BiTlRbCs (space group Imm2, #44) was studied in HISS (remark: doubtful: the gap is so narrow that the bands may be inverted), where its hole effective mass mh* harmonically averaged over directions equals 0.637 m₀.

TlHCl2 (space group P21/m) was studied in rVV10, where its hole effective mass mh* harmonically averaged over directions equals 0.919 m₀, its Hill-averaged shear modulus GH equals 4.68 GPa, its E_VRH equals 12.51 GPa and its VRH Poisson's ratio equals 0.337.

Cd4MgS5 (space group I-4m2, #119) was studied in r2SCAN, where its hole effective mass mh* harmonically averaged over directions equals 0.467 m₀.

Within r2SCAN, ZnMg5Be2S8 (space group C2, #5) is found to have a hole effective mass mh* harmonically averaged over directions of 0.632 m₀ and an energy of mixing ΔE_mix (reference states: BeZn3S4 and BeMg3S4, both in space group I-42m) of 2.283 meV atom⁻¹.

Within r2SCAN, TlCsTe (space group P3m1, #156) is found to have a hole effective mass mh* harmonically averaged over directions of 1.198 m₀.

A sheet of Ga4Se3S (space group Cm) (2 layers) was studied in r²SCAN+D4, where its hole effective mass mh* harmonically averaged over directions equals 3.173 m₀.

TiHf3N4Se2 (space group Cm, #8) was studied in r2SCAN, where its hole effective mass mh* harmonically averaged over directions equals 0.496 m₀ and its energy of mixing ΔE_mix (reference states: Ti2N2Se and Hf2N2Se, both in space group P-3m1) equals 15.26 meV atom⁻¹.

Within r²SCAN+rVV10, NaLi2Rh3S6 (space group R-3) is found to have a hole effective mass mh* harmonically averaged over directions of 1.318 m₀.

Within r2SCAN, CaBi2S4 (space group R-3m) is found to have a hole effective mass mh* harmonically averaged over directions of 1.837 m₀.

Within r2SCAN, InAl4AsSb4 (space group Imm2) is found to have a hole effective mass mh* harmonically averaged over directions of 0.200 m₀.

Ag2CdI4 (space group I-42m) was studied in HSE06, where its hole effective mass mh* harmonically averaged over directions equals 0.621 m₀.

Within LDA, a 2D slab of GeO (space group Pca21, #29) (1 layer thick) is found to have a hole effective mass mh* harmonically averaged over directions of 6.252 m₀.

Within PBEsol+D3(BJ), Lu3Te2SeH3 (space group R32, #155) is found to have a hole effective mass mh* harmonically averaged over directions of 0.134 m₀ and an energy of mixing ΔE_mix (reference states: LuTeH and LuSeH, both in space group P-6m2) of 24.66 meV atom⁻¹.

Pb2SrCs2Se4 (space group C2/m, #12) was studied in r2SCAN, where its hole effective mass mh* harmonically averaged over directions equals 1.058 m₀.

Within rVV10, Bi3Sb3S4Te5 (space group P1, #1) is found to have a hole effective mass mh* harmonically averaged over directions of 0.331 m₀.

SnIn2O5 (space group Cmcm, #63) was studied in r²SCAN+rVV10 (remark: doubtful), where its hole effective mass mh* harmonically averaged over directions equals 1.142 m₀.

PbSrSe2 (space group P4/mmm, #123) was studied in vdW-DF3-opt2, where its hole effective mass mh* harmonically averaged over directions equals 0.152 m₀.

Within PBEsol+U, LiZnCdGaSe4 (space group I-4) is found to have a hole effective mass mh* harmonically averaged over directions of 0.378 m₀ and an energy of mixing ΔE_mix (reference states: LiZn2GaSe4 and LiCd2GaSe4, both in space group I-42m) of -1.613 meV atom⁻¹.

Within r2SCAN, GaFrS2 (space group C2/c, #15) is found to have a hole effective mass mh* harmonically averaged over directions of 2.411 m₀.

Within PBEsol, AlGa2Ag3S6 (space group I-4, #82) is found to have a hole effective mass mh* harmonically averaged over directions of 0.468 m₀.

Cs2Na3Br5 (space group C2/m) was studied in PBEsol (remark: doubtful), where its hole effective mass mh* harmonically averaged over directions equals 1.341 m₀.

YScAlInN4 (space group P2/m) was studied in r2SCAN, where its hole effective mass mh* harmonically averaged over directions equals 0.837 m₀, its highest Gamma-point phonon wavenumber of the calculated cell equals 641.2 1/cm and its energy of mixing ΔE_mix (reference states: YSc2InN4 and YAl2InN4, both in space group P2/m) equals 15.60 meV atom⁻¹.

ZrGe3O8 (space group P2, #3) was studied in LDA (remark: doubtful), where its hole effective mass mh* harmonically averaged over directions equals 2.253 m₀.

CsRbC2O2 (space group Cmcm) was studied in vdW-DF-C09 (remark: doubtful), where its hole effective mass mh* harmonically averaged over directions equals 3.539 m₀.

Zn3HgCd2Te6 (space group P31m, #157) was studied in TASK, where its hole effective mass mh* harmonically averaged over directions equals 0.302 m₀.

MgZn5Ge3O12 (space group P1) was studied in r2SCAN (remark: doubtful), where its hole effective mass mh* harmonically averaged over directions equals 4.099 m₀.

Within r²SCAN+D3(BJ), ZrSnS3Se (space group Pmn21) is found to have a hole effective mass mh* harmonically averaged over directions of 0.905 m₀.

Within PBEsol, Ga3Al3S6TeSe2 (space group Cm, #8) is found to have a hole effective mass mh* harmonically averaged over directions of 0.709 m₀ and an energy of mixing ΔE_mix (reference states: AlGaS2Se and AlGaS2Te, both in space group Cm) of 1.26 meV atom⁻¹.

Within r²SCAN+D3(BJ), a 2D slab of PdP2S6 (space group C2, #5) (1 layer thick) is found to have a hole effective mass mh* harmonically averaged over directions of 0.638 m₀.

AuCs2Br7 (space group I4/mmm, #139) was studied in r²SCAN+D3(BJ)+SOC (remark: doubtful), where its hole effective mass mh* harmonically averaged over directions equals 1.169 m₀.

Bi2S2Se (space group Immm) was studied in EV93, where its hole effective mass mh* harmonically averaged over directions equals 0.253 m₀.

Within r2SCAN, BaHSeBr (space group Cmc21, #36) is found to have a hole effective mass mh* harmonically averaged over directions of 1.683 m₀.